Simulation summary

| compound | case | method | remark | result |
|---|---|---|---|---|
| amorphous In-Ga-Zn oxide (In:Ga:Zn = 2:3:1) | In atom (bonded to 6 O; 3.46 Å from the defect) at interstitial H (charge +1; as a hydroxyl; nearest metals Ga at 2.6 Å, In at 2.6 Å, Ga at 2.7 Å, In at 2.8 Å and In at 3.0 Å) | r²SCAN | such values missed their lab check, which had only other elements; a learned potential made the glass; the sign means little, as η is near 1 | ¹¹⁵In NMR quadrupolar coupling parameter C_Q -209 MHz; quadrupolar asymmetry parameter ηQ 0.95 |
| gas-phase reaction RuCl2(CO)3 → RuCl2(CO)2 + CO | - | a collision-limit estimate on CCSD(T)//PBE0-D3(BJ) with Lindemann falloff | not checked against measurements | log10 of the upper limit to the rate constant in s⁻¹ at 300 °C in 100 Pa of N₂ 4.2 |
| a-SiO₂ with a surface OH coverage of 4.1 per nm² | reaction [C4H9O3P]H* + MoCl5 → [C4H9O3P]MoCl4* + HCl at a full inhibitor layer of butylphosphonic acid (bound by BuPO3H2 + OH* → PC4H10O3* + H2O; 3.4 per nm²), less one molecule per cell,, surface cell area 1.45 nm² | HSE06-D3(BJ)//r²SCAN+rVV10 | not checked against measurements; a chelated product may be lower; one patch of a glass that a learned potential made; the slab has a lower form | reaction energy between isolated reactants and isolated products -0.20 eV |
| gas-phase reaction WF(OH)5 → W(OH)5 + F | - | r²SCAN-D4//PBE0-D3(BJ) | - | bond-breaking enthalpy at 298 K 465.9 kJ mol⁻¹ |